First-principles data

compound & symmetry & case & theory & result \\
\hline
monoclinic ordered Fe₅Sn₀.₅Si₀.₅ & #12 & - & v2-sregTM & near-Fermi-level density of states (DOS, window half-width ≈ 0.4 eV) 0.833 states/eV per atom; DOS spin polarization near E_F -17.67 %; maximum site-projected spin moment 2.442 Bohr magnetons \\
cubic Ti-Ni compound TiNi₇ & #225 & vanadium on the Ti site, on 1 of 4 sublattice sites & GGA-PBEsol & near-Fermi-level density of states (DOS, window half-width ≈ 0.4 eV) 1.313 states/eV per atom; DOS spin polarization near E_F -25.08 %; M_tot per cell 7.332 Bohr magnetons; maximum site-projected spin moment 0.543 Bohr magnetons \\
Ag2PO4 & Fddd & As substituting for P, 1 in 6 & HSE06 & near-Fermi-level density of states (DOS, window half-width ≈ 0.4 eV) 0.280 states/eV per atom \\
orthorhombic V-Mo-Cr compound V₄MoCr₃ & #47 & Co on the Cr site (14-fold site), on 1 of 12 sublattice sites & r²SCAN & near-Fermi-level density of states (DOS, window half-width ≈ 0.4 eV) 0.833 states/eV per atom \\
Pa3P4 & I-43d & - & r²SCAN-L & near-Fermi-level density of states (DOS, window half-width ≈ 0.4 eV) 1.494 states/eV per atom \\
trigonal C₂N₅V₃W₄ & #156 & Si on the C site (site 1 of 2), dopant: Si, 16.7% & r²SCAN & near-Fermi-level density of states (DOS, window half-width ≈ 0.4 eV) 0.304 states/eV per atom \\
hexagonal barium silver gold antimonide Ba₂AgAuSb₂ & #187 & neutral vacant Au site, 24-atom supercell & AM05 & near-Fermi-level density of states (DOS, window half-width ≈ 0.4 eV) 0.212 states/eV per atom \\
Sc4CS3 & I4/mmm & Cl substituting for S (site 2 of 2), 1 in 12 & r²SCAN+SOC & near-Fermi-level density of states (DOS, window half-width ≈ 0.4 eV) 0.357 states/eV per atom \\
trigonal Ni-In compound Ni₂In₃ & #164 & Sc on the Ni site, dopant: Sc, 8.33% & GGA-PBEsol & near-Fermi-level density of states (DOS, window half-width ≈ 0.4 eV) 0.382 states/eV per atom \\
alpha′-Ag₃In & #221 & - & r²SCAN+rVV10+SOC & near-Fermi-level density of states (DOS, window half-width ≈ 0.4 eV) 0.301 states/eV per atom \\
L12 Co₃Ta & - & Sr on the Ta site, on 1 of 8 sublattice sites & r²SCAN & near-Fermi-level density of states (DOS, window half-width ≈ 0.4 eV) 0.961 states/eV per atom \\
orthorhombic Hf-Cu compound HfCu₃ & #59 & - & HISS & near-Fermi-level density of states (DOS, window half-width ≈ 0.4 eV) 0.361 states/eV per atom \\
MgPdAg6 & Fmmm & - & r²SCAN-L & near-Fermi-level density of states (DOS, window half-width ≈ 0.4 eV) 0.318 states/eV per atom \\
tetragonal Sc-Hf-Pt compound ScHf₂Pt₂ & #127 & Mg on the Sc site, on 1 of 6 sublattice sites & r²SCAN+SOC & near-Fermi-level density of states (DOS, window half-width ≈ 0.4 eV) 0.778 states/eV per atom \\
cubic Zr-Co-Au compound ZrCo₄Au & #216 & - & GGA-PBEsol & near-Fermi-level density of states (DOS, window half-width ≈ 0.4 eV) 1.263 states/eV per atom; DOS spin polarization near E_F -64.51 %; maximum site-projected spin moment 1.338 Bohr magnetons \\
shandite-type Pd₃S₂Tl₂ & - & Sn on the Tl site (8-fold site), on 1 of 8 sublattice sites & HSE06 & near-Fermi-level density of states (DOS, window half-width ≈ 0.4 eV) 0.380 states/eV per atom \\
tetragonal ordered LaIn₀.₅Ga₀.₅ & #123 & Cu on the Ga site, on 1 of 8 sublattice sites & optPBE-vdW & near-Fermi-level density of states (DOS, window half-width ≈ 0.4 eV) 0.808 states/eV per atom \\
tetragonal iron aluminum boride Fe₄Al₃B₂ & #123 & - & r²SCAN & near-Fermi-level density of states (DOS, window half-width ≈ 0.4 eV) 0.418 states/eV per atom \\
monoclinic titanium copper silicide Ti₄CuSi₄ & #12 & neutral Ti self-interstitial, 27-atom supercell & HSE06 & near-Fermi-level density of states (DOS, window half-width ≈ 0.4 eV) 0.360 states/eV per atom \\
orthorhombic Ca-Zn compound Ca₃Zn & #63 & neutral B in an interstitial position, 24-atom supercell & r²SCAN+D3(BJ) & near-Fermi-level density of states (DOS, window half-width ≈ 0.4 eV) 0.895 states/eV per atom \\
triclinic ordered Cs₀.₅Rb₀.₅Hg & #2 & - & GGA-PBEsol & near-Fermi-level density of states (DOS, window half-width ≈ 0.4 eV) 0.632 states/eV per atom; mixing energy relative to CsHg and RbHg in the P1̄ structure 2.209 meV atom⁻¹ \\
monoclinic Ag-Cu-Al compound Ag₃Cu₂Al₅ & #8 & neutral Ag-on-Al antisite defect (next to 5 Ag, 6 Al and 1 Cu), 30-atom supercell & r²SCAN+SOC & near-Fermi-level density of states (DOS, window half-width ≈ 0.4 eV) 0.227 states/eV per atom \\
orthorhombic zirconium palladium silicide ZrPd₂Si₂ & #36 & - & HSE06 & near-Fermi-level density of states (DOS, window half-width ≈ 0.4 eV) 0.308 states/eV per atom \\
monoclinic zirconium gold germanide ZrAuGe₂ & #12 & - & GGA-PBEsol & near-Fermi-level density of states (DOS, window half-width ≈ 0.4 eV) 0.437 states/eV per atom \\